First-principles data

- NbCo3NiAg [R3m]: HSE06 density of states N(E) averaged over approximately E_F ± 0.2 eV 0.396 states/eV per atom, spin polarisation near the Fermi level -27.83 %, largest single-site spin moment (m_max) 2.057 μ_B
- Ti3Fe4Si [Im-3m, #229], under an applied pressure of 5 GPa: r2SCAN density of states N(E) averaged over approximately E_F ± 0.2 eV 0.103 states/eV per atom
- Ag5PdAl [P1], at 4 GPa: LDA density of states N(E) averaged over approximately E_F ± 0.2 eV 0.303 states/eV per atom
- Sr3C [Cmme], at 1.5 GPa: r2SCAN density of states N(E) averaged over approximately E_F ± 0.2 eV 0.977 states/eV per atom
- NiSi [Pmmn, #59], shear strain of +3.6% between the [010] and [100] directions: optB86b-vdW density of states N(E) averaged over approximately E_F ± 0.2 eV 0.295 states/eV per atom, mean Fermi speed 5.750 10⁵ m/s, elastic strain energy 5.667 meV atom⁻¹, τ 4.331 GPa
- SnNi5 [Cmmm, #65], +3% equibiaxial strain in (001): r2SCAN (remark: doubtful: the average over energy may be far from the value at the Fermi level itself, and can even change the other way) density of states N(E) averaged over approximately E_F ± 0.2 eV 1.352 states/eV per atom
- GaRu2LuC [Cmcm, #63]: HSE06 density of states N(E) averaged over approximately E_F ± 0.2 eV 0.339 states/eV per atom
- Ni3Co4Ag [P3m1, #156], (0001)-plane biaxial strain: -2.25%, cell clamped out of plane: BEEF-vdW density of states N(E) averaged over approximately E_F ± 0.2 eV 1.057 states/eV per atom, spin polarisation near the Fermi level -70.59 %, largest single-site spin moment (m_max) 1.716 μ_B, elastic strain energy 18.07 meV atom⁻¹, average in-plane stress (tensile positive) -11.23 GPa